| Formula | Space group | Theory | Result | experimental value |
|---|---|---|---|---|
| Rb2PaI6 | Fm-3m | r2SCAN+rVV10 | me* (DOS) 11 m0; CB effective density of states at 300 K 8.5e+20 cm^-3; E(next same-spin CB) − E(lowest CB) 0.00 eV; hole density-of-states effective mass 20 m0; Nv at 300 K 2.2e+21 cm^-3; valence-band separation Ev1 − Ev2 within the VBM spin channel 1.42 eV | - |
| B6O | R-3m | r²SCAN | ⟨q_Bader⟩(B) 0.28 e; ⟨q_Bader⟩(O) -1.66 e | - |
| B4 magnesium oxide | - | r²SCAN | compression modulus 121 GPa | MgO (rock-salt, Fm-3m): bulk modulus = 167 GPa (extrapolated to the athermal limit) |
| TaFe4Ni | F-43m | r²SCAN | ⟨q_Bader⟩(Ta) 1.15 e; ⟨q_Bader⟩(Fe) -0.23 e; ⟨q_Bader⟩(Ni) -0.25 e | - |
| ZnAg3F6 | P21/c, #14 | r²SCAN | valence-band separation Ev1 − Ev2 within the VBM spin channel 0.00 eV | - |
| YAu4GaAl2 | R-3m | r²SCAN | ⟨q_Bader⟩(Y) 1.87 e; ⟨q_Bader⟩(Au) -1.50 e; ⟨q_Bader⟩(Ga) 0.53 e; ⟨q_Bader⟩(Al) 1.80 e | - |
| AsS2 | P-1, #2 | r2SCAN+rVV10 | shortest S–S distance 2.09 Å; As–S nearest-neighbor distance 2.24 Å | - |
| C12H6HgI2N2O2 | Cc | r2SCAN+rVV10 | ⟨q_Bader⟩(Hg) 0.64 e; ⟨q_Bader⟩(C) 0.35 e; ⟨q_Bader⟩(O) -1.15 e; ⟨q_Bader⟩(N) -1.30 e; ⟨q_Bader⟩(H) 0.12 e; ⟨q_Bader⟩(I) -0.34 e | - |